First-principles data

isotropic Eliashberg theory in PBEsol predicts that Y5AsS4 (I4/m, #87) has a T_c (isotropic Migdal–Eliashberg) of 0.9 K.
r2SCAN gives ordered ScSe0.8S0.2 (R-3m, #166) a net magnetic moment μ of 0.00 μB/atom.